Calculated properties

Ag₂InF₅ (Cmcm, No. 63) by HSE06 => calculated lowest direct band-gap energy E_dir 3.012 eV
BiNS₂F₆ (Cmmm, No. 65) by evGW0@r2SCAN => calculated lowest direct band-gap energy E_dir 5.611 eV
VW₄S₆Se₄ (P3m1, No. 156) by r2SCAN+rVV10 (remark: doubtful: it includes the strain energy of another functional's geometry) => ΔEf -0.61 eV per atom
Mg3Ag2P2S (P4/mmm) by SCAN (remark: doubtful: it includes the strain energy of another functional's geometry) => ΔEf -0.56 eV per atom
HfCSi₂O₈ (P3, No. 143) by r²SCAN => ρ_calc 3.473 g cm⁻³, ⟨dNN⟩ 1.540 Å, a 4.816 Å, lattice parameter c 8.918 Å, average nearest-neighbor distance at the 4-coordinate C site 1.388 Å
CHI₃ (P6₃, No. 173), at 3 GPa by r2SCAN+D3(BJ) => mean atomic volume 24.8 Å^3/atom
Pt2Ga (P63/mmc) by PET-OMat-S (machine-learned potential) (remark: without LO-TO splitting) => ω_max(Γ) 211 cm^-1
TiTaCr (Imma, No. 74) by MACE-MPA-0 (machine-learned potential) => lowest zone-center optical phonon frequency (negative if imaginary) 83.88 cm^-1
CuSbF₆ (cuprous hexafluoroantimonate) (R-3, No. 148) by r²SCAN => D(E) averaged from about 0.4 eV below to about 0.4 eV above EF 0.256 states/eV per atom, spin polarisation in the vicinity of the Fermi level -58.01 %, maximum local spin moment 0.173 μB
LaRuMnSi₂ (I-4m2, No. 119) by HSE12s => D(E) averaged from about 0.2 eV below to about 0.2 eV above EF 0.273 states/eV per atom, spin polarisation in the vicinity of the Fermi level 10.87 %, maximum local spin moment 3.924 μB
ordered NbReS₂.₅Te₁.₅ (P3m1, No. 156), -2% biaxial strain in the (0001) plane by r2SCAN+D3(BJ) => out-of-plane strain ε⊥ for the (0001) orientation 1.411 %
Al8P3Sb5 (P3m1) by r²SCAN => ΔEf -0.35 eV per atom
LaCu (P6₃/mmc, No. 194) by r²SCAN => calculated bandgap 0.00 eV
Y₃GaSe₄S₂ (P1, No. 1), +3.6% biaxial strain in the (001) plane by GGA-PBEsol => E_strained − E_unstrained 18.04 meV per atom, direction-averaged in-plane stress σip (positive for tension) 3.274 GPa
YAuSnS₃ (Cmcm, No. 63), +1.5% biaxial strain in the (001) plane by r²SCAN => mean atomic volume 24.9 Å^3/atom
WMo₆ (C2/m, No. 12) by r²SCAN => a 18.13 Å, unit-cell parameter b 4.464 Å, lattice parameter c 2.737 Å, ρ_calc 11.45 g cm⁻³, ⟨dNN⟩ 2.732 Å, conventional-cell β 95.74 deg
Nb₂Mo₅ (C2/m, No. 12) by MACE-MPA-0 (machine-learned potential) => mean atomic volume 16.3 Å^3/atom
ordered Mg₀.₂₅Zn₀.₇₅S₀.₅Te₀.₂₅Se₀.₂₅ (Pm, No. 6) by r²SCAN => me* 0.19 m_0
LaY₄In₅ (P4/mmm, No. 123) by GGA-PBEsol => ΔEf -0.55 eV per atom
NaCdF₃ (R3c, No. 161) by BLYP+U => mean atomic volume 15.4 Å^3/atom
Sc₂CuGe₃ (P-6m2, No. 187) by HSE06 => mean atomic volume 17.3 Å^3/atom
ScSi₂ (scandium disilicide) (Cmcm, No. 63), on the lattice of ScGe2 by HSE06 => D(E) averaged from about 0.2 eV below to about 0.2 eV above EF 0.327 states/eV per atom
Bi₂InS₄Cl (C2/m, No. 12) by GGA-PBEsol => mean atomic volume 22.6 Å^3/atom
CdGa₃ (Cmmm, No. 65), +1% uniaxial strain along [010] by r²SCAN => a 6.248 Å, unit-cell parameter b 8.391 Å, lattice parameter c 2.915 Å, ρ_calc 6.988 g cm⁻³, ⟨dNN⟩ 2.915 Å, min. Ga–1NN distance 2.915 Å
hexagonal Mn₃Sn by HSE06 => D(E) averaged from about 0.2 eV below to about 0.2 eV above EF 0.468 states/eV per atom, spin polarisation in the vicinity of the Fermi level -59.33 %, GH 41.31 GPa, VRH Young's modulus 101.6 GPa, C11 100.8 GPa, C12 30.50 GPa
TiNiO3 (R3c) by r²SCAN (remark: not the ground state) => GH 85.07 GPa, VRH Young's modulus 224.0 GPa, C11 334.8 GPa, C12 151.6 GPa, C13 141.4 GPa, C33 299.5 GPa
CoAu7 (Fm-3m) by EAM (force field) (remark: not the ground state) => GH 34.83 GPa, VRH Young's modulus 97.99 GPa, C11 200.6 GPa, C12 162.4 GPa, C44 52.10 GPa, ν (Hill average) 0.407
Bi₂SO₅ (P1, No. 1), at 7.5 GPa by GGA-PBEsol => calculated lowest direct band-gap energy E_dir 2.702 eV
MnNiGa₄ (P4/mmm, No. 123), on the lattice of MnNiSi4 by BEEF-vdW => magnetic moment per atom 0.31 μ_B/atom
Ca₄Zr₃O₁₀ (I4/mmm, No. 139) by rigid-ion Morse (force field) => lowest zone-center optical phonon frequency (negative if imaginary) -97.78 cm^-1
C₂H₈ClNOPb (P-1, No. 2) by rVV10 (remark: doubtful) => mh* (harmonic average over directions) 4.800 m_0
Sr2FeCrSe6 (Fm-3m), at 4 GPa by LAK => D(E) averaged from about 0.2 eV below to about 0.2 eV above EF 0.520 states/eV per atom, spin polarisation in the vicinity of the Fermi level 30.26 %, maximum local spin moment 3.333 μB